DFT-PBEsol gives K3Li2I5 [Imm2] an energy of formation of -1.50 eV/atom.

DFT-PBEsol gives Ga3AlP2N2 [#35] a volume of 15.2 Å³/atom.

SCAN+rVV10 gives PdPt3Al8 intermetallic [#221] (remark: doubtful) a density of states within about 0.4 eV of the Fermi level of 0.318 states/eV per atom.

TASK gives spinel Ge3N4 (+1.5% uniaxial strain along [111]) a calculated smallest direct gap of 3.107 eV.

DFT-HSE06 gives CuPtAg4 intermetallic [#12] a calculated band gap of 0.00 eV.

HSE06+D3(BJ) gives ZrTi2S2Se4 [#156] a bulk modulus of 46 GPa.

PET-OMAD-S (machine-learned potential) gives MgPd2Au intermetallic [#12] a volume of 15.5 Å³/atom.

DFT-PBEsol predicts that Cu2ZnGeTeSe3 [#1] has an energy of formation of -0.28 eV/atom.